TiCo3 (R-3m); r2SCAN; states at the Fermi level 0.80 per eV per atom
Ra(OH)2·H2O (P2_1/m); r2SCAN; nearest neighbours (O–H) 0.96 Å; nearest neighbours (Ra–O) 2.72 Å
Co2Rh7 (P-31m); r2SCAN; plasma frequency 4.36 eV; rms Fermi velocity 3.06 ×10⁵ m/s; resistivity times mean free path 9.32 ×10⁻¹⁶ Ω m²; lowest plasma frequency 3.08 eV; highest plasma frequency 4.88 eV; resistivity times mean free path along best axis 7.93 ×10⁻¹⁶ Ω m²
Ag2PO4 (Fddd); r2SCAN; nearest neighbours (P–O) 1.55 Å; nearest neighbours (Ag–O) 2.19 Å
Hf2Fe3Ir (R-3m); r2SCAN; mean interband ε2 from 800 to 2500 nm 36
IrInGa (Pnma); r2SCAN; states at Fermi level with spin-orbit coupling 0.28 per eV per atom
Mg4RhPtGe2 (P-6m2); r2SCAN; mean Bader basin volume (Mg) 6.5 Å³; mean Bader basin volume (Rh) 33.9 Å³; mean Bader basin volume (Pt) 34.8 Å³; mean Bader basin volume (Ge) 22.4 Å³
Na2SrZnSb2 (Pmc2_1); r2SCAN+rVV10; volume 28 Å³ per atom